According to rev-vdW-DF2, HgCN2 (space group #14) ((010)-plane biaxial strain: +3%, cell clamped out of plane) has a calculated E_g^dir of 2.078 eV.
At the HSE06 level, Ba4Ge3O10 (space group #139) (-0.75% uniaxial strain parallel to [110]) shows a calculated E_g^dir of 2.308 eV, an energy relative to the unstrained structure of 0.606 meV/atom and a uniaxial tensile stress (negative in compression) of -2.002 GPa.
According to HSE06, ordered Si0.5Sn0.5 (space group #187) (+0.8% isotropic strain within the (0001) plane) has a calculated E_g^dir of 0.574 eV, an energy relative to the unstrained structure of 1.696 meV/atom and a ⟨σ_∥⟩ (tension positive) of 1.245 GPa.
At the r2SCAN0 level, ordered Sc0.25Ga0.25Al0.5N (space group #156) (+1% uniaxial strain parallel to [0001]) shows a calculated E_g^dir of 5.263 eV.